When TiN: the TiN(001) surface with 1 N and 4 O added, structure 96cb8f is calculated with our DFT code (PBEsol), the relative energy (starting structure = 0) is -7.18 eV. When tetragonal Tm$_{5}$Pd$_{2}$Pb in I4/mcm is calculated with r2SCAN meta-GGA (remark: 4f levels left out), the theoretical band-gap energy is 0.00 eV. We ran r2SCAN meta-GGA on tetragonal Ca$_{26}$PoS$_{27}$ in I4/mmm and found that its mean atomic volume is 23.4 Å³ per atom. When Pd9B in R-3 is calculated with r2SCAN meta-GGA (remark: the magnetic order is undecided), the largest atomic magnetic moment is 0.15 μ_B, the magnetization is 0.05 T, the absolute spin polarisation at the Fermi level is 21 % and the E(lowest non-FM order) − E(FM) is 1 meV per magnetic atom. When tetragonal Li$_{2}$ZnGeO$_{4}$ in I$\bar{4}$ is calculated with G₀W₀@r2SCAN, the theoretical QP gap at the G0W0 level is 6.06 eV. We ran r2SCAN meta-GGA on orthorhombic GaAlO$_{3}$ in Pna2$_{1}$ and found that its formation energy is -2.69 eV/atom. We ran VASP (PBEsol with hybrid band edges) on Cu$_{2}$O with N impurities at 10^18 cm⁻³, grown at 880 °C under conditions corresponding to 0.4 on a scale from anion-poor (0) to anion-rich (1) and found that its log₁₀ of the charge carried by compensating defects in e per cm³ is 19.02. When PbThF8 in Pc is calculated with r2SCAN+rVV10, the ρ$_{calc}$ is 7.18 g/cc, the signed distance to the hull of all other phases (positive above) is 28 meV atom⁻¹ and the E$_{coh}$ is 4.92 eV/atom. When orthorhombic K$_{3}$ZnAlO$_{4}$ in I222 is calculated with r2SCAN meta-GGA, the ρ$_{calc}$ is 2.73 g/cc, the signed distance to the hull of all other phases (positive above) is 53 meV atom⁻¹ and the E$_{coh}$ is 4.13 eV/atom. When HfO2: monoclinic HfO2 with 2 Ti and 2 H added, and 2 Hf removed, structure 987b65 is calculated with r2SCAN meta-GGA, the relative energy (starting structure = 0) is -1.58 eV. When GaOCl in Pca21 is calculated with r2SCAN meta-GGA, the net spin moment is 0.00 μB/atom. We ran r2SCAN meta-GGA on P on S's site in InAlS3 in P61 and found that its room-temperature spectral width of the acceptor emission is 0.44 eV and its Huang–Rhys parameter S of the defect center is 19.6. We ran r2SCAN meta-GGA on hexagonal Hf$_{2}$PdPt$_{5}$ in P$\bar{6}$2m and found that its theoretical band-gap energy is 0.00 eV. We ran our DFT code (PBEsol) on ZrO2: monoclinic ZrO2 with 1 C and 2 Y added, and 2 Zr removed, structure 16ee52 and found that its relative energy (starting structure = 0) is -0.90 eV. We ran r2SCAN meta-GGA on tetragonal Sc$_{4}$Ni$_{2}$Ga$_{16}$H in I4mm (non-spin-polarized) and found that its mean atomic volume is 15.7 Å³ per atom. When NaLaS2 in I41/amd is calculated with r2SCAN meta-GGA, the formation energy is -2.13 eV/atom. We ran r2SCAN+rVV10 on rhombohedral Ca$_{2}$PI in R$\bar{3}$m and found that its net spin moment is 0.00 μB/atom. We ran r2SCAN+rVV10 on orthorhombic BaTiO$_{3}$ in Cmcm and found that its theoretical band-gap energy is 1.89 eV. Experiment gives BaTiO3 (tetragonal, P4mm) a band gap of 3.3 eV. We ran r2SCAN meta-GGA on tetragonal BaIr$_{2}$Ge$_{2}$(001) in I4/mmm (another termination) and found that its surface energy γ is 0.96 J/m2. We ran r2SCAN+rVV10 on rhombohedral K$_{3}$Au$_{3}$As$_{2}$ in R$\bar{3}$m and found that its net spin moment is 0.00 μB/atom. We ran HSE06 defect energies in mass action on WSe$_{2}$ with Nb impurities at 10^20.6 cm⁻³, grown at 1100 °C under conditions corresponding to 0.62 on a scale from anion-poor (0) to anion-rich (1) and found that its base-10 logarithm of the hole concentration per cm³ is 20.60, its log10 of the solubility limit in cm⁻³ is 21.03 and its solute supersaturation Δμ is -0.291 eV. We ran BEEF-vdW, on RPBE's structures on cubic NpAs(100) in Fm$\bar{3}$m and found that its adsorption energy ΔE$_{ads}$ of CO calculated with the BEEF-vdW functional is -0.58 eV. When tetragonal PdHg$_{2}$(100) in P4/mmm is calculated with r2SCAN meta-GGA, the surface energy γ is 0.57 J/m2. We ran r2SCAN+U on La2CoGaO6 in R-3 and found that its formation energy is -2.80 eV/atom.